When adsorbed cyclo-CH(O)CHCHCHCHCH on the (100) surface of rhodium is calculated with rev-vdW-DF2, the shortest O-Rh distance (adsorbate O, surface Rh) is 2.13 Å, the shortest C-Rh distance (adsorbate C, surface Rh) is 2.06 Å, the intra-adsorbate O–C bond length is 1.47 Å and the max. C-C bond length (adsorbate) is 1.52 Å.